| Crystal | Symmetry | Theory | Remark | ΔHf [eV/atom] |
|---|---|---|---|---|
| AgSbGa2S5 | P3m1, trigonal | r2SCAN+D3(BJ) | doubtful: it includes the strain energy of another functional's geometry | -0.50 |